Simulation summary

gallium zinc oxide (amorphous, 1 Ga per 2 Zn), O atom (bonded to 1 Ga and 2 Zn; to 2 Ga and 1 Zn without the defect; 3.77 Å from the defect) at interstitial H (charge -1; as a hydroxyl; nearest metals Zn at 2.2 Å, Zn at 2.4 Å, Zn at 2.5 Å, Zn at 2.6 Å and Zn at 2.7 Å) by LAK on r²SCAN geometries (remark: such values missed their lab check; a learned potential made the glass; metals trap two of the electrons, and in HSE06 such forms are almost never as stable as charge +1; includes a lasting rearrangement of the glass; the sign means little, as η is near 1) -> nuclear quadrupole coupling constant C_Q of ¹⁷O -4.52 MHz
amorphous mixed oxide of indium, gallium and zinc in the atomic proportions 2:3:1, O atom (bonded to 2 Ga and 1 Zn; 2.56 Å from the defect) at an O vacancy holding one H (charge +1; as H on metal; the missing O was bonded to 1 In, 2 Ga and 1 Zn; nearest metals Ga at 2.0 Å, Zn at 2.1 Å, In at 2.3 Å, Ga at 2.4 Å and Ga at 3.4 Å) by r2SCAN (remark: not checked against measurements; a learned potential made the glass; includes a lasting rearrangement of the glass; without the cell's charged background, about 0.2 eV higher per unit of positive charge; with the core hole its sign may differ) -> initial-state O 1s core-level shift (CLS) from the mean O binding energy in the defect-free film 0.01 eV, defect-induced initial-state shift in the O 1s binding energy of the same atom -0.09 eV
clean (111) surface of bixbyite In2O3, ligand transfer O* + PCl3 → O-PCl2* + Cl*, which hands Cl to a top In atom (originally bonded to 5 O), cell area 1.78 nm² by r²SCAN+rVV10 (remark: the ligand ends on another atom; the product has a lower form) -> Cl-In distance in the product between the atoms that were meant to bond 4.21 angstrom, bond length of the newly formed P–O bond in the product state 1.58 angstrom
one B atom on free-standing pristine monolayer 1H-MoS2, where it lands by RPBE-D3(0) on r²SCAN+rVV10 geometries (remark: bonds of the sheet break open) -> net spin moment 1 μ_B
gallium zinc oxide (amorphous, 1 Ga per 5 Zn), Ga atom (bonded to 4 O; 3.53 Å from the defect) at an O vacancy holding one H (charge -1; as H on metal; the missing O was bonded to 2 Ga and 1 Zn; nearest metals Ga at 1.6 Å, Zn at 2.0 Å, Ga at 2.9 Å, Zn at 3.0 Å and Zn at 3.3 Å) by r2SCAN (remark: not checked against measurements; a learned potential made the glass; metals trap two of the electrons, and in HSE06 such forms are almost never as stable as charge +1; without the cell's charged background, about 0.2 eV higher per unit of positive charge; with the core hole its sign may differ) -> initial-state Ga 1s core-level shift (CLS) from the mean Ga binding energy in the defect-free film 0.06 eV, defect-induced initial-state shift in the Ga 1s binding energy of the same atom -0.08 eV
Ru(10-10) with 1.1 Cl/nm² on the terrace, etch step *RuCl3 + *Cl → RuCl4(g) (the Ru is an adatom, and takes Cl from the terrace), cell area 0.92 nm² by RPBE//r²SCAN+rVV10 (remark: not checked against measurements; its electronic state is in doubt; r2SCAN+rVV10's magnetism here may be an artefact) -> energy barrier 0.54 eV, backward barrier from the adsorbed product state -0.02 eV
(V_O + 2H) defect near the interface of Al2O3 with the GaN(0001) substrate, Ga-face (0001) GaN/a-Al2O3 interface 1, 4.8 Å into the Al2O3 by r2SCAN (remark: one site in one model; the passivant doesn't stay bonded at the defect; a nearby site is lower; a lower state of another sort isn't counted; the same calculation in HSE06 missed its lab check) -> defect transition level (+4/+2) above EV of GaN 0.16 eV
diamond cubic Si in Fd-3m, Bi–vacancy pair (E center) (V_Si–Bi_Si), charge -1, spin 1, about C3v symmetry, nucleus: Si with 4 Si at 2.36 to 2.37 Å, 3.92 Å from the atom with the most spin, mean of 6 alike by HSE06 (remark: the isotropic part lacks core polarization) -> isotropic part of the ²⁹Si hyperfine tensor -9.95 MHz, anisotropic part b of the silicon-29 hyperfine interaction (where A∥ = a + 2b) -1.97 MHz